TaN(10$\bar{1}$0) (P$\bar{6}$2m)/orthorhombic Ca$_{3}$VN$_{3}$(010) interface | r2SCAN+rVV10 | shortest interfacial contact distance: 2.21 Å | interfacial dipole shift: 2.46 eV
Sb(0001) on SrO-ended SrTiO3(001) (cubic perovskite structure) | r2SCAN+rVV10 with HSE06 band edges | E$_{c}$ − E$_{F}$ at the interface: 2.35 eV
trigonal CaMg$_{2}$N$_{2}$(10$\bar{1}$1)/cubic Si(111) interface, lattice match 2 | r2SCAN+rVV10 with HSE06 band edges | hole barrier from CaMg$_{2}$N$_{2}$ into Si: -0.458 eV | electron barrier from Si into CaMg$_{2}$N$_{2}$: 1.73 eV
1L-MoSSe/1L-HfSe$_{2}$ | r2SCAN+rVV10 with HSE06 band edges | electron barrier from HfSe$_{2}$ into MoSSe: 1.08 eV
Pm-3m SrTiO3(110) on I-42d CuInS2(110) | r2SCAN+rVV10 with HSE06 band edges | hole barrier from SrTiO$_{3}$ into CuInS$_{2}$: -2.25 eV | electron barrier from CuInS$_{2}$ into SrTiO$_{3}$: -0.103 eV
AlPd electrode on Al$_{2}$O$_{3}$ | r2SCAN (remark: a learned potential made the glass) | vacuum work function of the separated metal slab: 4.37 eV | work of adhesion W$_{ad}$ for rigid separation: 1.57 J m⁻²
cubic HfC(100)/cubic ErAuSn(100) interface | r2SCAN+rVV10 | shortest interfacial contact distance: 2.10 Å | interfacial dipole shift: 0.267 eV
body-centered cubic Ta(110) contact on orthorhombic SrHfO$_{3}$(010), lattice match 3 | r2SCAN+rVV10 with HSE06 band edges (remark: this method failed a lab check: a barrier's change between two metals on one substrate) | E$_{c}$ − E$_{F}$ at the interface: 1.70 eV | E$_{F}$ − E$_{v}$ at the interface: 4.04 eV